First-principles data

Crystal & System & Method & Remark & Result \\
\hline
reaction CCCHCHO* + O* → CCCHCO* + OH* on the Cu(111) surface & - & RPBE//rev-vdW-DF2 & - & activation barrier from the separately adsorbed reactants 1.58 eV \\
low-density amorphous InGaZnO$_{4}$ (5.53 g/cm³) & In atom (bonded to 5 O; to 6 O without the defect; 2.49 Å from the defect) at an O vacancy (charge 0; the missing O was bonded to 3 In and 1 Zn; nearest metals In at 1.7 Å, Zn at 2.0 Å, In at 2.5 Å, In at 2.9 Å and In at 2.9 Å) & HSE06 on r2SCAN geometries & such values missed their lab check, which had only other elements; a learned potential made the glass & quadrupole coupling C_Q of ¹¹⁵In 233 MHz \\
reaction Mo(NH$_{2}$)$_{2}$(g) + e⁻ → Mo(NH$_{2}$)(g) + NH$_{2}$⁻(g) & - & B2GP-PLYP-D3(BJ)//ωB97X-D3(BJ) & not checked against measurements; a structure keeps a stray imaginary mode & thermochemical threshold energy at 0 K 3.02 eV \\
transfer of one hydrogen atom from adsorbed CHCHCHCC to the Mo/N-terminated β-Mo$_{2}$N(001) surface to leave adsorbed CCHCHCC & - & rev-vdW-DF2 & not checked against measurements & reaction energy (each species adsorbed separately) 0.24 eV \\